Simulation summary

atomic H adsorbed on Ru(0001) precovered with 1.9 PhEt per nm², 1.59 nm² cell, PhEt: ethylbenzene / rev-vdW-DF2 / shortest interfacial H–Ru bond, adsorbate H to surface Ru 1.88 Å